Formula & Symmetry & System & Functional & Remark & γ$_{surf}$ [J/m²] \\
\hline
(0001) Mo$_{2}$WSe$_{2}$S$_{4}$ surface & No. 160 & - & r2SCAN+rVV10 & - & 0.19 \\
(211) SnGa$_{2}$CdP$_{4}$ surface & No. 111 & - & r2SCAN+rVV10 & - & 0.99 \\
(20$\bar{1}$) Ag$_{2}$GeTe$_{3}$ surface & No. 9 & - & r2SCAN+rVV10 & may be polar & 0.44 \\
La6In2B & Fm-3m & (110) surface & r²SCAN & - & 0.84 \\
(111) RhAsSe surface & No. 198 & - & r2SCAN+D4 & may be polar & 1.67 \\
(102) chalcopyrite cadmium tin phosphide surface & - & - & r²SCAN & - & 0.73 \\
(021) NiSmB$_{4}$ surface & No. 65 & spin-unpolarized & r²SCAN & - & 1.88 \\
(10$\bar{1}$3) TaMgN$_{2}$ surface & No. 194 & - & r²SCAN & - & 2.26 \\
CsHf3Sb5 & P6/mmm & (0001) surface & r²SCAN & - & 0.14 \\
(001) W$_{2}$Sn$_{3}$O$_{9}$ surface & No. 2 & - & r²SCAN & - & 0.19 \\
(111) NbTiPbBaO$_{6}$ surface & No. 216 & - & r²SCAN & - & 1.17 \\
LiAlO2 & R-3m & (01-15) surface, another cut & r²SCAN & perhaps lowered by a distortion & 0.54 \\
(101) InCdHgAgS$_{4}$ surface & No. 82 & - & r2SCAN+rVV10 & - & 0.51 \\
MnBeB3 & Cm & (11-2) surface, no spin & r²SCAN & - & 2.84 \\
(11$\bar{2}$1) Nb$_{3}$ThO$_{6}$ surface & No. 182 & - & r²SCAN & - & 1.48 \\
(11$\bar{2}$6) CuPt-ordered GaAs$_{0.5}$P$_{0.5}$ surface & No. 160 & - & r²SCAN & - & 0.97 \\
(103) GaSrBa$_{2}$LiP$_{2}$H$_{2}$S surface & No. 25 & - & r²SCAN & may be polar & 0.56 \\
ZnGa$_{2}$O$_{4}$ (zinc gallate) & No. 91 & (001) face & r²SCAN & - & 1.47 \\
(221) Mo$_{2}$BiLu$_{3}$O$_{12}$ surface & No. 5 & - & r2SCAN+U & - & 0.83 \\
(010) In$_{3}$AsS$_{3}$ surface & No. 8 & - & r2SCAN+rVV10 & - & 0.56 \\
Sr2LaAlO5 & P21/c & (100) surface & r²SCAN & - & 1.01 \\
(11$\bar{2}$3) ordered Ba$_{0.5}$Sr$_{0.5}$TiO$_{3}$ surface & No. 160 & - & r2SCAN+rVV10 & - & 1.35 \\
(011) NiLiAsO$_{4}$ surface & No. 13 & - & r2SCAN+U & - & 0.60 \\
(11$\bar{1}$) HgCs$_{2}$SiTe$_{4}$ surface & No. 15 & - & r2SCAN+rVV10 & perhaps lowered by a distortion & 0.25 \\